Calculated properties

- Na2LiCeBr6 (P21/c): r2SCAN+U E_f -1.94 eV atom⁻¹
- Zr2TaTe6 (C2/m): r2SCAN+rVV10 E_f -0.82 eV atom⁻¹
- Na2Ga2Te3Se (C2): r2SCAN+rVV10 E_f -0.76 eV atom⁻¹
- TiCoSi (Pnma): r2SCAN E_f -0.76 eV atom⁻¹
- Cs2BrF (P4/nmm): r2SCAN+rVV10 E_f -2.44 eV atom⁻¹
- La2Te2S (Ibam): r2SCAN+rVV10 E_f -2.04 eV atom⁻¹
- Mn2TaGa (Fm-3m): r2SCAN E_f -0.15 eV atom⁻¹
- Cs2TcH9 (P-62m): r2SCAN E_f -0.28 eV atom⁻¹
- RbNaBeCl4 (P21/m): r2SCAN+rVV10 E_f -2.05 eV atom⁻¹
- NiPdCuSn (I-4m2): r2SCAN E_f -0.21 eV atom⁻¹
- C28H46Mn (P-1): r2SCAN+rVV10 E_f -0.12 eV atom⁻¹
- BaCa3Ir (P6_3/mmc): r2SCAN E_f -0.20 eV atom⁻¹
- HgCoV2O7 (C2): r2SCAN+U E_f -1.84 eV atom⁻¹
- NpHAt2 (R3m): r2SCAN+rVV10 E_f -1.02 eV atom⁻¹
- EuNi12B6 (R-3m): r2SCAN E_f -0.37 eV atom⁻¹
- Cs2ReF6 (Fm-3m): r2SCAN E_f -2.78 eV atom⁻¹
- Sm5Ru2O12 (C2/m): r2SCAN E_f -2.95 eV atom⁻¹
- Na2In2Se3S (C2): r2SCAN+rVV10 E_f -0.99 eV atom⁻¹
- Ag (R-3m): r2SCAN E_f 0.00 eV atom⁻¹
- YPd5As2 (Immm): r2SCAN E_f -0.66 eV atom⁻¹
- La2TeO5 (P21/c): r2SCAN E_f -2.75 eV atom⁻¹
- Cs3AsSe4 (Pnma): r2SCAN+rVV10 E_f -1.04 eV atom⁻¹
- Ni6Zn5Ge (Immm): r2SCAN E_f -0.26 eV atom⁻¹
- YZr2Ru (Immm): r2SCAN E_f -0.28 eV atom⁻¹